DFT results

Task: estimate the SevenNet-0 (machine-learned potential) result for rhombohedral TiHf3C3N (R3m, No. 160).
Answer: elastic stiffness coefficient c44 146.4 GPa

Q: What does PET-OMat-S (machine-learned potential) give for trigonal TaNbCN (P3m1, No. 156) (under biaxial strain of +2.4% in the (11-20) plane, other dimensions fixed)?
A: The ΔE vs. the undeformed cell is 22.79 meV atom⁻¹ and the mean biaxial stress (tension positive) is 10.71 GPa.

Task: estimate the LDA result for trigonal AlGaN2 (P3m1, No. 156) (-1.5% axial strain in the [1-100] direction).
Answer: calculated smallest direct gap 3.125 eV

Task: estimate the MACE-MPA-0 (machine-learned potential) result for InGaP2 (P3m1).
Answer: atomic volume 23.8 Å^3/atom